a collision-limit estimate on r²SCAN-D4//PBE0-D3(BJ) run on the gas-phase reaction SnF4(NCMe) → SnF4 + MeCN, NCMe: acetonitrile (remark: not checked against measurements) finished: log10 of an upper bound on the high-pressure rate constant in s⁻¹ (200 °C) = 8.5, log10 of an upper bound on the high-pressure rate constant in s⁻¹ (300 °C) = 10.0, log10 of an upper bound on the high-pressure rate constant in s⁻¹ (400 °C) = 11.0
a collision-limit estimate on PBE0-D3(BJ) run on gas-phase reaction Ca(dmp)2 → Ca(dmp) + dmp, dmp: 3-dimethylaminopropyl (remark: not checked against measurements) finished: log10 of an upper bound on the high-pressure rate constant in s⁻¹ (200 °C) = -8.1, log10 of an upper bound on the high-pressure rate constant in s⁻¹ (300 °C) = -3.0, log10 of an upper bound on the high-pressure rate constant in s⁻¹ (400 °C) = 0.5
a collision-limit estimate on ωB97M-V//PBE0-D3(BJ) run on gas-phase reaction GeCl2 → GeCl + Cl (remark: not checked against measurements) finished: log10 of an upper bound on the high-pressure rate constant in s⁻¹ (200 °C) = -27.7, log10 of an upper bound on the high-pressure rate constant in s⁻¹ (300 °C) = -20.1, log10 of an upper bound on the high-pressure rate constant in s⁻¹ (400 °C) = -14.8
a collision-limit estimate on ωB97M-V//PBE0-D3(BJ) run on gas-phase reaction Fe(dmbd)(CO)3 → Fe(dmbd)(CO)2 + CO, dmbd: 2,3-dimethylbutadiene (remark: not checked against measurements; unsure, as CCSD(T) disagrees; a ground state's spin is unsure) finished: log10 of an upper bound on the high-pressure rate constant in s⁻¹ (200 °C) = 2.0, log10 of an upper bound on the high-pressure rate constant in s⁻¹ (300 °C) = 5.1, log10 of an upper bound on the high-pressure rate constant in s⁻¹ (400 °C) = 7.2
a collision-limit estimate on ωB97M-V//PBE0-D3(BJ) run on the gas-phase reaction Fe(PF3)4 → Fe(PF3)3 + PF3 (remark: not checked against measurements) finished: log10 of an upper bound on the high-pressure rate constant in s⁻¹ (200 °C) = 4.6, log10 of an upper bound on the high-pressure rate constant in s⁻¹ (300 °C) = 7.1, log10 of an upper bound on the high-pressure rate constant in s⁻¹ (400 °C) = 8.9
a collision-limit estimate on ωB97M(2)//PBE0-D3(BJ) run on gas-phase reaction SiMe3(SiMe3) → SiMe3 + SiMe3 (remark: not checked against measurements) finished: log10 of an upper bound on the high-pressure rate constant in s⁻¹ (200 °C) = -17.4, log10 of an upper bound on the high-pressure rate constant in s⁻¹ (300 °C) = -10.9, log10 of an upper bound on the high-pressure rate constant in s⁻¹ (400 °C) = -6.4
a collision-limit estimate on r²SCAN-D4//PBE0-D3(BJ) run on gas-phase reaction SnCl(NH2)3 → SnCl(NH2)2 + NH2 (remark: not checked against measurements) finished: log10 of an upper bound on the high-pressure rate constant in s⁻¹ (200 °C) = -11.2, log10 of an upper bound on the high-pressure rate constant in s⁻¹ (300 °C) = -6.0, log10 of an upper bound on the high-pressure rate constant in s⁻¹ (400 °C) = -2.3
a collision-limit estimate on CCSD(T)//PBE0-D3(BJ) run on the gas-phase reaction YCp3(NH3) → YCp3 + NH3 (remark: not checked against measurements) finished: log10 of an upper bound on the high-pressure rate constant in s⁻¹ (200 °C) = 8.6, log10 of an upper bound on the high-pressure rate constant in s⁻¹ (300 °C) = 10.0, log10 of an upper bound on the high-pressure rate constant in s⁻¹ (400 °C) = 10.9
a collision-limit estimate on ωB97M-V//PBE0-D3(BJ) run on gas-phase reaction [ZnH(OMe)]2 → 2 ZnH(OMe) (remark: not checked against measurements) finished: log10 of an upper bound on the high-pressure rate constant in s⁻¹ (200 °C) = -1.0, log10 of an upper bound on the high-pressure rate constant in s⁻¹ (300 °C) = 2.2, log10 of an upper bound on the high-pressure rate constant in s⁻¹ (400 °C) = 4.4
a collision-limit estimate on CCSD(T)//PBE0-D3(BJ) run on gas-phase reaction LaBr3 → LaBr2 + Br (remark: not checked against measurements) finished: log10 of an upper bound on the high-pressure rate constant in s⁻¹ (200 °C) = -32.8, log10 of an upper bound on the high-pressure rate constant in s⁻¹ (300 °C) = -24.2, log10 of an upper bound on the high-pressure rate constant in s⁻¹ (400 °C) = -18.1
a collision-limit estimate on ωB97M(2)//PBE0-D3(BJ) run on gas-phase reaction SiH3(NsBu2) → SiH2(NsBu2) + H (remark: not checked against measurements) finished: log10 of an upper bound on the high-pressure rate constant in s⁻¹ (200 °C) = -24.5, log10 of an upper bound on the high-pressure rate constant in s⁻¹ (300 °C) = -17.3, log10 of an upper bound on the high-pressure rate constant in s⁻¹ (400 °C) = -12.2
a collision-limit estimate on ωB97M-V//PBE0-D3(BJ) run on gas-phase reaction [Ti(SMe)4]2 → 2 Ti(SMe)4 (remark: not checked against measurements) finished: log10 of an upper bound on the high-pressure rate constant in s⁻¹ (200 °C) = 8.7, log10 of an upper bound on the high-pressure rate constant in s⁻¹ (300 °C) = 10.9, log10 of an upper bound on the high-pressure rate constant in s⁻¹ (400 °C) = 12.3
a collision-limit estimate on ωB97M-V//PBE0-D3(BJ) run on gas-phase reaction AlCl2(NH2) → AlCl(NH2) + Cl (remark: not checked against measurements) finished: log10 of an upper bound on the high-pressure rate constant in s⁻¹ (200 °C) = -38.6, log10 of an upper bound on the high-pressure rate constant in s⁻¹ (300 °C) = -28.9, log10 of an upper bound on the high-pressure rate constant in s⁻¹ (400 °C) = -22.1
a collision-limit estimate on r²SCAN-D4//PBE0-D3(BJ) run on the gas-phase reaction [ZnH(OtBu)]2 → 2 ZnH(OtBu) (remark: not checked against measurements) finished: log10 of an upper bound on the high-pressure rate constant in s⁻¹ (200 °C) = 0.7, log10 of an upper bound on the high-pressure rate constant in s⁻¹ (300 °C) = 3.9, log10 of an upper bound on the high-pressure rate constant in s⁻¹ (400 °C) = 6.2
a collision-limit estimate on CCSD(T)//PBE0-D3(BJ) run on gas-phase reaction IrCp(C4H6) → IrCp + butadiene, C4H6: butadiene (remark: not checked against measurements) finished: log10 of an upper bound on the high-pressure rate constant in s⁻¹ (200 °C) = -30.4, log10 of an upper bound on the high-pressure rate constant in s⁻¹ (300 °C) = -21.5, log10 of an upper bound on the high-pressure rate constant in s⁻¹ (400 °C) = -15.2
a collision-limit estimate on ωB97M-V//PBE0-D3(BJ) run on gas-phase reaction SnCl3(OH) → SnCl2(OH) + Cl (remark: not checked against measurements) finished: log10 of an upper bound on the high-pressure rate constant in s⁻¹ (200 °C) = -22.0, log10 of an upper bound on the high-pressure rate constant in s⁻¹ (300 °C) = -15.2, log10 of an upper bound on the high-pressure rate constant in s⁻¹ (400 °C) = -10.4
a collision-limit estimate on PBE0-D3(BJ) run on gas-phase reaction TiF2(OH)2 → TiF(OH)2 + F (remark: not checked against measurements) finished: log10 of an upper bound on the high-pressure rate constant in s⁻¹ (200 °C) = -43.4, log10 of an upper bound on the high-pressure rate constant in s⁻¹ (300 °C) = -32.9, log10 of an upper bound on the high-pressure rate constant in s⁻¹ (400 °C) = -25.5
a collision-limit estimate on CCSD(T)//PBE0-D3(BJ) run on gas-phase reaction SiH3(NEt2) → SiH2(NEt2) + H (remark: not checked against measurements) finished: log10 of an upper bound on the high-pressure rate constant in s⁻¹ (200 °C) = -24.3, log10 of an upper bound on the high-pressure rate constant in s⁻¹ (300 °C) = -17.1, log10 of an upper bound on the high-pressure rate constant in s⁻¹ (400 °C) = -12.0
a collision-limit estimate on ωB97M-V//PBE0-D3(BJ) run on gas-phase reaction P(NMe2)3 → P(NMe2)2 + NMe2 (remark: not checked against measurements) finished: log10 of an upper bound on the high-pressure rate constant in s⁻¹ (200 °C) = -11.4, log10 of an upper bound on the high-pressure rate constant in s⁻¹ (300 °C) = -5.8, log10 of an upper bound on the high-pressure rate constant in s⁻¹ (400 °C) = -1.9
a collision-limit estimate on r²SCAN-D4//PBE0-D3(BJ) run on gas-phase reaction TeF → Te + F (remark: not checked against measurements; spin-orbit coupling is treated only roughly) finished: log10 of an upper bound on the high-pressure rate constant in s⁻¹ (200 °C) = -23.1, log10 of an upper bound on the high-pressure rate constant in s⁻¹ (300 °C) = -16.4, log10 of an upper bound on the high-pressure rate constant in s⁻¹ (400 °C) = -11.7
a collision-limit estimate on ωB97M-V//PBE0-D3(BJ) run on the gas-phase reaction [GeH2]2 → 2 GeH2 (remark: not checked against measurements; unsure, as CCSD(T) disagrees) finished: log10 of an upper bound on the high-pressure rate constant in s⁻¹ (200 °C) = -0.1, log10 of an upper bound on the high-pressure rate constant in s⁻¹ (300 °C) = 2.8, log10 of an upper bound on the high-pressure rate constant in s⁻¹ (400 °C) = 4.9
a collision-limit estimate on PBE0-D3(BJ) run on the gas-phase reaction SnF3Cl → SnF3 + Cl (remark: not checked against measurements) finished: log10 of an upper bound on the high-pressure rate constant in s⁻¹ (200 °C) = -21.0, log10 of an upper bound on the high-pressure rate constant in s⁻¹ (300 °C) = -14.4, log10 of an upper bound on the high-pressure rate constant in s⁻¹ (400 °C) = -9.8
a collision-limit estimate on PBE0-D3(BJ) run on gas-phase reaction PH3 → PH2 + H (remark: not checked against measurements) finished: log10 of an upper bound on the high-pressure rate constant in s⁻¹ (200 °C) = -19.9, log10 of an upper bound on the high-pressure rate constant in s⁻¹ (300 °C) = -13.5, log10 of an upper bound on the high-pressure rate constant in s⁻¹ (400 °C) = -9.0
a collision-limit estimate on r²SCAN-D4//PBE0-D3(BJ) run on gas-phase reaction [InHCl2]2 → 2 InHCl2 (remark: not checked against measurements) finished: log10 of an upper bound on the high-pressure rate constant in s⁻¹ (200 °C) = 4.1, log10 of an upper bound on the high-pressure rate constant in s⁻¹ (300 °C) = 6.6, log10 of an upper bound on the high-pressure rate constant in s⁻¹ (400 °C) = 8.4
a collision-limit estimate on ωB97M-V//PBE0-D3(BJ) run on gas-phase reaction Ti(nBu)(NMe2)3 → Ti(NMe2)3 + nBu (remark: not checked against measurements) finished: log10 of an upper bound on the high-pressure rate constant in s⁻¹ (200 °C) = -7.0, log10 of an upper bound on the high-pressure rate constant in s⁻¹ (300 °C) = -2.2, log10 of an upper bound on the high-pressure rate constant in s⁻¹ (400 °C) = 1.1
a collision-limit estimate on r²SCAN-D4//PBE0-D3(BJ) run on the gas-phase reaction CoCp(CO)(PEt3) → CoCp(CO) + PEt3 (remark: not checked against measurements) finished: log10 of an upper bound on the high-pressure rate constant in s⁻¹ (200 °C) = 0.3, log10 of an upper bound on the high-pressure rate constant in s⁻¹ (300 °C) = 3.9, log10 of an upper bound on the high-pressure rate constant in s⁻¹ (400 °C) = 6.4
a collision-limit estimate on CCSD(T)//PBE0-D3(BJ) run on the gas-phase reaction AlEt3(NH3) → AlEt3 + NH3 (remark: not checked against measurements) finished: log10 of an upper bound on the high-pressure rate constant in s⁻¹ (200 °C) = 6.4, log10 of an upper bound on the high-pressure rate constant in s⁻¹ (300 °C) = 8.3, log10 of an upper bound on the high-pressure rate constant in s⁻¹ (400 °C) = 9.6
a collision-limit estimate on r²SCAN-D4//PBE0-D3(BJ) run on gas-phase reaction SnF4(NMe3) → SnF4 + NMe3 (remark: not checked against measurements) finished: log10 of an upper bound on the high-pressure rate constant in s⁻¹ (200 °C) = 2.8, log10 of an upper bound on the high-pressure rate constant in s⁻¹ (300 °C) = 5.6, log10 of an upper bound on the high-pressure rate constant in s⁻¹ (400 °C) = 7.5
a collision-limit estimate on ωB97M-V//PBE0-D3(BJ) run on gas-phase reaction Fe(C5Me5)2 → Fe(C5Me5) + C5Me5 (remark: not checked against measurements; the functionals disagree widely) finished: log10 of an upper bound on the high-pressure rate constant in s⁻¹ (200 °C) = -24.2, log10 of an upper bound on the high-pressure rate constant in s⁻¹ (300 °C) = -15.8, log10 of an upper bound on the high-pressure rate constant in s⁻¹ (400 °C) = -10.0
a collision-limit estimate on ωB97M-V//PBE0-D3(BJ) run on gas-phase reaction InMe2(hfac) → InMe2 + hfac, hfac: hexafluoroacetylacetonato (remark: not checked against measurements) finished: log10 of an upper bound on the high-pressure rate constant in s⁻¹ (200 °C) = -27.2, log10 of an upper bound on the high-pressure rate constant in s⁻¹ (300 °C) = -18.8, log10 of an upper bound on the high-pressure rate constant in s⁻¹ (400 °C) = -13.0
a collision-limit estimate on r²SCAN-D4//PBE0-D3(BJ) run on the gas-phase reaction SnHBr3 → SnBr3 + H (remark: not checked against measurements) finished: log10 of an upper bound on the high-pressure rate constant in s⁻¹ (200 °C) = -12.3, log10 of an upper bound on the high-pressure rate constant in s⁻¹ (300 °C) = -7.2, log10 of an upper bound on the high-pressure rate constant in s⁻¹ (400 °C) = -3.7
a collision-limit estimate on ωB97M-V//PBE0-D3(BJ) run on gas-phase reaction [AlMe2(OAc)]2 → 2 AlMe2(OAc) (remark: not checked against measurements) finished: log10 of an upper bound on the high-pressure rate constant in s⁻¹ (200 °C) = 5.8, log10 of an upper bound on the high-pressure rate constant in s⁻¹ (300 °C) = 8.1, log10 of an upper bound on the high-pressure rate constant in s⁻¹ (400 °C) = 9.7